Simulation summary

Hf$_{2}$ZrRh [P4/mmm] was studied in SG4 (remark: without LO-TO splitting), where its highest phonon wavenumber at q = 0 (without LO–TO splitting) equals 188 1/cm.